Calculated properties

Compound; Case; Method; Hirshfeld charge on the Si atom [e]; Hirshfeld charge on the F atom [e]; Hirshfeld charge on the sulfanyl ligand [e]; Hirshfeld spin population on the Si atom; Hirshfeld spin population on the F atom; Hirshfeld spin population on the sulfanyl ligand
gaseous SiF(SH)⁻; doublet, anion of: fluoro(sulfanyl)silicon; ωB97X-D3(BJ); -0.33; -0.31; -0.36; 0.83; 0.06; 0.11